Computed values

r²SCAN+rVV10 gives BaSiO3 (Pnma) a magnetization M of 0.00 μB/atom.
r²SCAN+rVV10 predicts that Mn4Rh3Te4 (Amm2) has a magnetization M of 1.56 μB/atom.